Calculated properties

Q: What does rev-vdW-DF2 give for CH3CH2C adsorbed at the Ni-terminated (100) face of δ-Ni2Si, with axes b < a < c?
A: The shortest bond from adsorbate C to surface Ni is 1.89 Å, the shortest bond from adsorbate C to surface Si is 1.90 Å, the shortest bond from adsorbate H to surface Ni is 1.81 Å, the longest C-C bond length within the adsorbate is 1.53 Å and the longest C-H bond length within the adsorbate is 1.17 Å.

Task: estimate the rev-vdW-DF2 result for adsorbed CH3 on Ni(111).
Answer: shortest bond from adsorbate C to surface Ni 2.09 Å and C-H bond length within the adsorbate 1.12 Å

Task: estimate the rev-vdW-DF2 result for CCCCC on Al/Ni-terminated NiAl(110).
Answer: shortest bond from adsorbate C to surface Ni 1.95 Å, shortest bond from adsorbate C to surface Al 2.13 Å and longest C-C bond length within the adsorbate 1.35 Å